Calculated properties

compound	method	d_min(adatom–Pt) at the saddle point of the lowest-energy hopping path [Å]	hTS of the easiest hop (zero at the clean surface's outermost atom) [Å]	net Bader charge at the saddle point of the lowest-energy hopping path [e]	adatom spin moment magnitude (Hirshfeld) at the lowest-barrier hopping saddle point [μ_B]
one Ti atom adsorbed on the Pt(111) slab with an applied equibiaxial tensile strain of 1.5%	DFT-PBEsol	2.26	1.59	1.35	0.00